DFT results

| Crystal | Symmetry | Theory | Result |
|---|---|---|---|
| Sr-Zn-Ga-Sn compound Sr2Zn4GaSn3 | P-4m2, tetragonal | r2SCAN | nearest neighbours (Zn–Sn) 2.64 Å; nearest neighbours (Zn–Ga) 2.71 Å; nearest neighbours (Sr–Sn) 3.45 Å |
| nickel platinum oxide Ni3PtO | Pm-3m, cubic | r2SCAN | mean Bader charge (Ni) 0.64 e; mean Bader charge (Pt) -0.79 e; mean Bader charge (O) -1.12 e |
| HfP2S8 | C2/m | r²SCAN+rVV10 | energy above hull 89 meV/atom; cohesive energy 4.06 eV/atom; density 3.12 g/cm³; formation energy with spin-orbit coupling -0.565 eV/atom |
| copper selenide Cu2Se3 | Fdd2, orthorhombic | r2SCAN | field gradient Vzz (Cu) -2.15 ×10²¹ V/m²; field gradient's asymmetry (Cu) 0.64; quadrupole coupling size (Cu) 11.4 MHz; highest NQR line (Cu) 6.09 MHz |
| Sc-Pd-Au compound ScPd4Au3 | I4/mmm, tetragonal | r2SCAN | absorption of a small sphere in water (400 to 700 nm) 14 μm²/μm³; absorption of a small sphere in water (700 to 1350 nm) 4.0 μm²/μm³ |
| RbTeSe | C2 | r²SCAN+rVV10 | electrons per atom (filled shells, Se 4p) 4.8; band centre from the valence band top (filled shells, Se 4p) -1.73 eV |
| Fe-Rh-Au compound FeRhAu | Cmcm, orthorhombic | r2SCAN | interband ε2 (3 eV) 18; interband ε2 (5 eV) 5.5 |
| Zr-Zn-Sn compound Zr6ZnSn | Pm-3, cubic | r2SCAN | states at Fermi level with spin-orbit coupling 1.02 per eV per atom |
| lithium manganese plutonium selenide Li4MnPu3Se8 | R-3m, rhombohedral | r2SCAN | sizes of spin moments (with spin-orbit coupling, Mn) 4.46 μB; sizes of spin moments (with spin-orbit coupling, Pu) 4.44 μB; net spin moment (with spin-orbit coupling) 18.56 μB per formula unit |
| lanthanum manganese antimonide LaMnSb2 | P4/nmm, tetragonal | r²SCAN+rVV10 | electrons per atom (filled shells, Sb 5s) 1.6; band centre from the Fermi level (filled shells, Sb 5s) -9.60 eV; electrons per atom (filled shells, Sb 5p) 3.6; band centre from the Fermi level (filled shells, Sb 5p) -2.96 eV |
| lanthanum aluminum germanide La3Al2Ge4 | C2/m, monoclinic | r2SCAN | field gradient Vzz (Al) 1.30 ×10²¹ V/m²; field gradient's asymmetry (Al) 0.95; quadrupole coupling size (Al) 4.61 MHz; highest NQR line (Al) 1.23 MHz |
| Sb2O5C | Cm, monoclinic | r²SCAN+rVV10 | elastic constant (C11) 102 GPa; elastic constant (C12) 40.0 GPa; elastic constant (C13) 9.3 GPa; elastic constant (C22) 90.4 GPa; elastic constant (C23) 15.4 GPa; elastic constant (C33) 38.0 GPa |
| Cu-Zn compound Cu3Zn | P63/mmc, hexagonal | r2SCAN | states at the Fermi level 0.25 per eV per atom |
| MgNaBr2Cl | Cmcm, orthorhombic | r²SCAN shifted to the HSE06 gap | refractive index at 589 nm (along a) 1.82; refractive index at 589 nm (along b) 1.81; refractive index at 589 nm (along c) 1.79 |
| Au-Zn compound Au5Zn7 | C2/m, monoclinic | r2SCAN | plasma frequency 6.65 eV; rms Fermi velocity 10.4 ×10⁵ m/s; resistivity times mean free path 12.3 ×10⁻¹⁶ Ω m²; lowest plasma frequency 5.06 eV; highest plasma frequency 7.90 eV; resistivity times mean free path along best axis 8.93 ×10⁻¹⁶ Ω m² |
| Mo2Fe21B6 | Fm-3m | r2SCAN | formation energy -0.12 eV/atom |